DFT results

In the lab, Te (P3121) shows a shear modulus of 15.7 GPa (291 K) and a Young's modulus of 41 GPa. Te (Pm-3m, #221) was studied in PET-OMAD-S (machine-learned potential), where its isotropic shear modulus μ (Hill approximation) equals 6.22 GPa, its E<sub>VRH</sub> equals 17.91 GPa, its second-order elastic constant C<sub>11</sub> equals 79.95 GPa, its second-order elastic constant C<sub>12</sub> equals 34.92 GPa and its second-order elastic constant C<sub>44</sub> equals 1.56 GPa. Ni<sub>5</sub>Zn<sub>4</sub>Si (P4/mmm, #123) was studied in PET-OMat-S (machine-learned potential), where its isotropic shear modulus μ (Hill approximation) equals 56.63 GPa, its E<sub>VRH</sub> equals 150.8 GPa, its second-order elastic constant C<sub>11</sub> equals 213.0 GPa, its second-order elastic constant C<sub>12</sub> equals 102.7 GPa, its second-order elastic constant C<sub>13</sub> equals 136.0 GPa and its second-order elastic constant C<sub>33</sub> equals 170.0 GPa. Cd<sub>3</sub>BeS<sub>2</sub>Se<sub>2</sub> (Cmm2, #35) was studied in GGA-PBEsol, where its isotropic shear modulus μ (Hill approximation) equals 22.34 GPa, its E<sub>VRH</sub> equals 59.94 GPa, its isotropic Poisson ratio (VRH) equals 0.341, its longitudinal wave velocity of the polycrystalline aggregate equals 4.275 km/s and its transverse sound velocity v<sub>t</sub> of the polycrystalline aggregate equals 2.098 km/s. WMoNi<sub>5</sub>Ir (Amm2, #38) was studied in PET-OMat-S (machine-learned potential), where its isotropic shear modulus μ (Hill approximation) equals 96.85 GPa, its E<sub>VRH</sub> equals 256.7 GPa, its isotropic Poisson ratio (VRH) equals 0.326, its longitudinal wave velocity of the polycrystalline aggregate equals 5.411 km/s, its transverse sound velocity v<sub>t</sub> of the polycrystalline aggregate equals 2.752 km/s and its Debye temperature derived from elastic moduli equals 396.4 K. HgZnSTe (P3m1, #156) was studied in Stillinger-Weber (force field), where its isotropic shear modulus μ (Hill approximation) equals 23.79 GPa, its E<sub>VRH</sub> equals 63.58 GPa, its second-order elastic constant C<sub>11</sub> equals 98.48 GPa, its second-order elastic constant C<sub>12</sub> equals 50.90 GPa, its second-order elastic constant C<sub>13</sub> equals 45.21 GPa and its second-order elastic constant C<sub>33</sub> equals 102.0 GPa. Within SevenNet-l3i5 (machine-learned potential), HfTi2TaO8 (Pmmm) is found to have an isotropic shear modulus μ (Hill approximation) of 85.50 GPa and an E<sub>VRH</sub> of 225.7 GPa. ZrCo<sub>6</sub>Ge<sub>3</sub>Si<sub>3</sub> (P-6m2, #187) was studied in SevenNet-l3i5 (machine-learned potential), where its isotropic shear modulus μ (Hill approximation) equals 80.18 GPa, its E<sub>VRH</sub> equals 209.9 GPa, its second-order elastic constant C<sub>11</sub> equals 276.6 GPa, its second-order elastic constant C<sub>12</sub> equals 122.3 GPa, its second-order elastic constant C<sub>13</sub> equals 111.0 GPa and its second-order elastic constant C<sub>33</sub> equals 435.2 GPa. Within SevenNet-l3i5 (machine-learned potential), Mg2SnPBr3 (P4/mmm) is found to have an isotropic shear modulus μ (Hill approximation) of 24.47 GPa, an E<sub>VRH</sub> of 63.39 GPa, a second-order elastic constant C<sub>11</sub> of 101.7 GPa, a second-order elastic constant C<sub>12</sub> of 28.52 GPa, a second-order elastic constant C<sub>13</sub> of 24.31 GPa and a second-order elastic constant C<sub>33</sub> of 106.3 GPa.